Computed values

[PBEsol+DMFT] SrFe2P2(101) slab (space group I4/mmm), 3.6 Å slab: max. long-lived d moment (PM state) = 1.801 Bohr magnetons, largest instantaneous d-shell magnetic moment = 2.249 Bohr magnetons
[PBEsol+DMFT] NbRhCoGa (space group F-43m): max. long-lived d moment (PM state) = 1.285 Bohr magnetons, largest instantaneous d-shell magnetic moment = 1.700 Bohr magnetons
[PBEsol+DMFT] RuRh2Pt6 (space group C2/m): max. long-lived d moment (PM state) = 0.374 Bohr magnetons, largest instantaneous d-shell magnetic moment = 1.642 Bohr magnetons, QP mass enhancement = 1.147
[PBEsol+DMFT] TiAg2Al(110) slab (space group P4/mmm), 8.4 Å slab: max. long-lived d moment (PM state) = 1.239 Bohr magnetons, largest instantaneous d-shell magnetic moment = 1.984 Bohr magnetons, QP mass enhancement = 1.896